CdZnO2 in P3m1, at 20 GPa
functional: PBEsol
relative volume variation: -12.55 %

VOF3 in P21/c
functional: LDA+U
remark: doubtful: it includes the strain energy of another functional's geometry
relative energy E_rel (reference: Pnc2 structure): -80.48 meV per atom

Mg2SiO4 in Fd-3m, +5.4% shear strain between [001] and [110]
functional: PBEsol
hole conductivity effective mass (directional harmonic mean): 2.086 mₑ

CaZrC4 in P-1, +3.6% biaxial strain in the (001) plane, other dimensions held
functional: PBE
calculated bandgap energy: 0.00 eV